First-principles data

O vacancy near the amorphous Al2O3/amorphous In3GaZn2O8 interface, layer: amorphous In3GaZn2O8, distance from interface 2: 1.4 Å, bonded atoms: 1 Ga + 2 In + 1 Zn
functional: HISS
remark: one site in one model; a metastable level in HSE06; the glass itself may hold the carrier; not converged with the cell's size; the same calculation in HSE06 missed its lab check
transition level above valence band of amorphous In3GaZn2O8 (+1/0): 2.36 eV